DFT results

PBE0 run on InGaN₂ in P-4m2, tetragonal (remark: doubtful: it includes the strain energy of another functional's geometry) finished: mixing enthalpy with respect to F-43m InN and F-43m GaN = 51.43 meV per atom
PBEsol run on luzonite-type InGa₃N₄ (remark: doubtful: it includes the strain energy of another functional's geometry) finished: mixing enthalpy with respect to F-43m InN and F-43m GaN = 40.97 meV per atom